First-principles data

## La2Si2O7 in non-crystalline form, reaction Si-O + H2 → Si-H + H-O of one molecule with one Si-O bond, one site chosen for a low-lying TS, bond length 1.63 Å, attacked Si neighbors: 4 O, leaving O neighbors: 1 Si + 2 La, angles to the bond: 99°, 124°
transition-state theory on r2SCAN+rVV10 results
remark: not checked against measurements; a learned potential made the glass; other bonds change too; may be several orders of magnitude too high; the search is unsure in glasses with a metal; the highest of 2 saddles; includes the molecule's move from another atom, where it may react more easily; rough, as the saddle's unstable mode wasn't resolved; a higher saddle may lie on the way; no tunnelling or back reaction
log10 of the rate constant in s⁻¹ (once the molecule is beside the bond, 25 °C): -0.7

## Ni in Fm-3m, in tension along [100], other stresses relaxed
DFT-PBEsol results
remark: past the first instability in PBEsol
true tensile stress (at 30% tensile strain): 39.9 GPa
true tensile stress (at 32.5% tensile strain): 40.7 GPa
true tensile stress (at 35% tensile strain): 41.1 GPa
true tensile stress (at 37.5% tensile strain): 41.2 GPa
true tensile stress (at 40% tensile strain): 41.1 GPa
true tensile stress (at 42.5% tensile strain): 40.7 GPa

## Zn-O bond cleavage in Zn(OH)(H2O)2-OIn(OH)2(H2O) (a cluster model for In, Ga, Zn or Sn oxides such as IGZO or ITO) by aqueous H3PO4, 3 added explicit waters, c(etchant) = 1 mol/L, via initial addition of the new group to the metal
r2SCAN-D4/SMD//B3LYP-D4 results
remark: this method missed its lab check; includes the metal's uptake of water; the metal may hold too few waters; forms with a further bridge, which can be much lower, were left out
Gibbs energy of the reactant complex relative to the separated reactants (25 °C): -83.9 kJ/mol
Gibbs energy of the first transition state relative to the separated reactants (Zn-O forms, 25 °C): -74.4 kJ/mol
Gibbs energy of the intermediate relative to the separated reactants (with the bond whole and a new group other than water on the metal, 25 °C): -94.9 kJ/mol
Gibbs energy of the second transition state relative to the separated reactants (Zn-O breaks and H transfer, 25 °C): -65.1 kJ/mol

## amorphous In-Ga oxide (In:Ga = 1:1), In atom (neighbours O at 1.99, 2.05 and 2.19 Å; H at 1.76 Å; nearest metal In at 3.21 Å; 1.76 Å from the defect) at an O vacancy holding one H (charge +1; as H on metal; the missing O was bonded to 3 In and 1 Ga; nearest metals In at 2.5 Å, In at 2.5 Å, In at 2.7 Å, Ga at 2.7 Å and In at 3.0 Å)
r2SCAN ΔSCF results
remark: not checked against measurements; a learned potential made the glass; includes a lasting rearrangement of the glass; without the cell's charged background, about 0.2 eV higher per unit of positive charge
core-level In 3d binding-energy shift (relative to its element's mean in the defect-free film): 0.36 eV

## initially bare TiN(100), then modified (N replaced by 2 O: 5.6 per nm²), recoil ejection of Ti from the surface, kick along the outward normal to the Ti atom, which has 1 Ti-N and 4 Ti-O bonds to the surface and is outermost, 0.71 nm² cell at 0 K, one trajectory after a recoil of 14.67 eV
r2SCAN molecular dynamics results
gain in potential energy (at 7.14 fs): 1.44 eV
gain in potential energy (at 14.86 fs): 3.84 eV
gain in potential energy (at 22.29 fs): 5.80 eV
gain in potential energy (at 33.24 fs): 8.34 eV
gain in potential energy (at 46.69 fs): 9.26 eV
gain in potential energy (at 59.98 fs): 10.34 eV

## amorphous oxide with a metal composition of In:Ga:Zn = 3:2:1, Ga atom (neighbours O at 1.83, 1.85 and 1.91 Å; H at 1.59 Å; nearest metal Zn at 3.08 Å; 1.59 Å from the defect) at interstitial H (charge -1; as H on metal; nearest metals Ga at 1.6 Å, In at 2.3 Å, Zn at 2.7 Å, In at 2.8 Å and In at 3.3 Å)
r2SCAN ΔSCF results
remark: not checked against measurements; a learned potential made the glass; usually not the lowest form at this charge; without the cell's charged background, about 0.2 eV higher per unit of positive charge
core-level Ga 2p binding-energy shift (relative to its element's mean in the defect-free film): -0.15 eV

## bare, unpassivated NiSi(010) (space group No. 62, Pnma setting, b shortest), C atom (bonded to 3 H and Al, and to Ni of the surface) of intact adsorbed AlMe2(OiPr), 0.44 nm⁻² coverage
RPBE ΔSCF on r2SCAN+rVV10 geometries results
remark: not checked against measurements; the thin slab distorts; the surface is metastable, as it has a lower form; at best metastable, as a reacted form is lower
core-level C 1s binding-energy shift (relative to C bonded to 3 H and Al in gaseous AlMe2(OiPr), after adding the adsorbate-free surface's work function): -1.31 eV

## clean GaSb(110), reaction Ga(C2H5)3(g) → Ga(C2H5)2* + C2H5* (dissociative adsorption; Ga(C2H5)2 goes to the Sb atom and C2H5 to the Ga atom) at two bonded surface atoms (bare Ga and bare Sb), 1.58 nm² cell
r2SCAN+rVV10 results
zero-point correction to the activation barrier (from the adsorbed state): 0.02 eV
zero-point correction to the transition-state energy (relative to the separated reactants): 0.02 eV
zero-point correction to the adsorption energy before reaction: 0.00 eV
zero-point correction to the reaction energy (from the separated reactants to the product): 0.03 eV